Q: What does r2SCAN+rVV10 give for Pd (100) on Mg₃Nb₆O₁₁ (011̄2) (remark: this method failed a lab check: work of separation)?
A: The W_sep is 2.61 J m-2.

Q: What does r2SCAN+rVV10 give for SrSn (010) on KN₃ (101) (remark: this method failed a lab check: work of separation)?
A: The W_sep is 0.438 J m-2.